Simulation summary

| Compound | Symmetry | Functional | RI (long-wavelength limit) | Electronic contribution to the dielectric constant | n(589 nm) | Long-wavelength Δn | Birefringence Δn at 589 nm | Abbe number (νd) |
|---|---|---|---|---|---|---|---|---|
| orthorhombic CuMoO4 | No. 63 | r2SCAN shifted to the HSE06 gap | 2.04 | 4.17 | 2.09 | 0.099 | 0.109 | 31 |
| BaSnV2O8 | P-3 | r2SCAN shifted to the HSE06 gap | 1.91 | 3.66 | 1.96 | 0.064 | 0.068 | 29 |